| Formula | Case | Functional | Remark | Vacuum level step across the film (positive-polarization side minus negative-polarization side) [eV] |
|---|---|---|---|---|
| freestanding (111)-oriented ZrO2 thin film 5 cation layers thick, cut from the ferroelectric orthorhombic Pca2_1 phase | polar axis c, with 4 × (O replaced by NH) on each face per 46 Å² cell | r²SCAN on r²SCAN+rVV10 geometries | not checked against measurements; sensitive to the arrangement of H | -1.27 |
| freestanding (011)-oriented HfO2 thin film 4 cation layers thick, cut from the ferroelectric orthorhombic Pca2_1 phase | polar axis c, bare | r²SCAN on r²SCAN+rVV10 geometries | not checked against measurements; it may have no barrier to the lower form; only metastable | -0.68 |
| freestanding (111)-oriented Hf0.5Zr0.5O2 thin film 5 cation layers thick, cut from the ferroelectric orthorhombic Pca2_1 phase | polar axis c, Hf and Zr in alternate planes, with 4 H2O taken up on each face per 45 Å² cell | LDA on r²SCAN+rVV10 geometries | not checked against measurements; some molecules are loosely bound and turn easily; sensitive to the arrangement of H | -1.25 |